Nb5Si3 (space group P63/mcm), In substituting for Si, 1 in 12; HSE06 (remark: doubtful: the average over energy may be far from the value at the Fermi level itself, and can even change the other way); near-Fermi-level density of states (DOS, window half-width ≈ 0.4 eV): 0.413 states/eV per atom
CdHg3S2Te2 (space group Amm2); r2SCAN; compression modulus: 48 GPa
Bi<sub>2</sub>Pd<sub>9</sub>Pt (space group P4/mmm, No. 123), Zn<sub>Pd</sub> center (site 2 of 4), 1/18 substitution; HSE03; near-Fermi-level density of states (DOS, window half-width ≈ 0.4 eV): 0.464 states/eV per atom
ZnPt<sub>2</sub>Sc(100) slab (space group I-4m2, No. 119), 7.6 Å thin film; LDA (remark: doubtful: it includes the strain energy of another functional's geometry); surface formation energy: 2.05 J/m2
Ni2HfSi (space group Pmma), (001) surface, 6.0 Å film; vdW-DF-cx; near-Fermi-level density of states (DOS, window half-width ≈ 0.2 eV): 0.866 states/eV per atom
TaMo4Si3 (space group C2/c); r2SCAN; length of lattice vector a: 10.88 Å; b lattice parameter: 9.669 Å; c-axis lattice parameter: 4.981 Å
magnesium metasilicate ilmenite, Sn<sub>Si</sub> center, 1/14 substitution; r2SCAN; length of lattice vector a: 4.773 Å; c-axis lattice parameter: 13.61 Å; doped-site bond distance d<sub>avg</sub>, averaged over the 6 nearest neighbours: 2.016 Å; change in average atomic volume: 2.122 %
BaMgLa2O5 (space group Immm), neutral O vacancy (6-fold site), 45-atom cell; DD-r²SCANH; calculated largest eigenvalue gap in the neighborhood of the Fermi level: 3.345 eV; total magnetic moment per cell: 0.000 μB; largest atomic spin magnetic moment: 0.000 μB
InAuY(10-10) slab (space group P-62m, No. 189), 19.8 Å thin film; r2SCAN; near-Fermi-level density of states (DOS, window half-width ≈ 0.2 eV): 0.534 states/eV per atom
LiSbS(010) slab (space group P2<sub>1</sub>/m, No. 11), 19.6 Å thin film; HISS+SOC (remark: doubtful: it includes the strain energy of another functional's geometry); surface formation energy: 0.48 J/m2
Ti2TaGe6 (space group C222), Si substituting for Ge (next to 5 Ge, 1 Ta and 4 Ti), 1 in 24; HSE06; near-Fermi-level density of states (DOS, window half-width ≈ 0.4 eV): 0.262 states/eV per atom
Al<sub>6</sub>PAsSb<sub>4</sub> (space group P1, No. 1), B<sub>Al</sub> center (site 6 of 6), 1/24 substitution; r²SCAN+rVV10; substitutional energy: 2.43 eV